Simulation summary

Crystal; Symmetry; Case; Method; Remark; Work function [eV]; experiment
TiSTe; P3m1; nanosheet, 2 ML; DFT (LDA); doubtful; 5.42; -
D023 ZrAl3; I4/mmm; (100) facet, 10.0 Å thick film; DFT-r2SCAN; -; 4.35; ZrAl3 (phase not stated): work function 3.31 eV (1400 K, approximate)
HfZr2N3 (hafnium zirconium nitride); I4/mmm; (110) facet, 4.5 Å thick film; DFT-PBEsol; -; 2.60; -
Pt4Se7Te; -; Bi substituting for Se (site 4 of 7) in a sheet, 1 in 14; DFT-PBEsol; doubtful; 4.98; -